DFT results

[r2SCAN+rVV10] bare Cu(111), tricarbonyl(trimethylenemethane)ruthenium adsorbed on a full inhibitor layer of 2,2,6,6-tetramethyl-3,5-heptanedione (enol) (bound by Hthd → C11H19O2* + ½ H2; 1.3 per nm²), less one molecule per cell,, 1.48 nm² cell (remark: the inhibitors move aside, over an unknown barrier): shortest distance from the molecule's C to the surface's Cu = 2.14 angstrom, precursor Ru height above the top non-hydrogen atom of the undisturbed layer = -2.7 angstrom, q_Bader of the adsorbed molecule = -0.67 e